Computed values

formula; space group; system; theory; remark; result
Sn5Si3; #215; -; GGA-PBEsol; -; volume per atom 29.2 A^3/atom
MoFeGa; #107; uniaxial strain ∥ [001]: +1.2%; r²SCAN; doubtful; "DOS within ~0.2 eV of EF 0.694 states/eV per atom; mean magnitude of the group velocity on the Fermi surface 3.140 10⁵ m/s"
CuScSn2O6; Pmm2; -; GGA-PBEsol; -; enthalpy of formation -1.79 eV atom⁻¹
ZnSc2TiO6; #146; -; RPBE; -; calculated min. direct gap 3.503 eV